Computed values

With PBEsol, we obtain for cubic Sr2NiWO6 [Fm-3m] (-0.8% biaxial strain in the (111) plane) a net magnetization of 0.2 μB/atom.
Calculations on gray selenium (Se) with LAK (remark: doubtful: it includes the strain energy of another functional's geometry) yield a structural energy difference relative to the C2/m form of -303.7 meV/atom.